DFT results

ωB97M-V/SMD//B3LYP-D4 predicts that the aqueous cleavage of the Hf-O bond of Hf(OH)3-OZr(OH)3 (a cluster model of doped or mixed HfO2) by HCl (microsolvated by 3 additional H2O, c(preassociated etchant) = 1 mol/L, entering ligand first adds to the metal center) (remark: this method missed its lab check; includes the metal's uptake of water; the metal may hold too few waters; forms with a further bridge, which can be much lower, were left out) has a relative Gibbs energy of the pre-reactive complex (25 °C, separated reactants as zero) of -112.2 kJ/mol, a ΔG‡(TS1) vs. separated reactants (Hf–Cl formation, 25 °C) of -90.5 kJ/mol, a Gibbs free energy of the intermediate (bond intact, new non-water ligand on the metal) relative to the separated reactants at 25 °C of -138.2 kJ/mol, a relative free energy of TS2 at 25 °C (Hf-O cleavage, separated reactants taken as zero) of -56.2 kJ/mol and a G(product complex) − G(separated reactants) at 25 °C of -101.8 kJ/mol.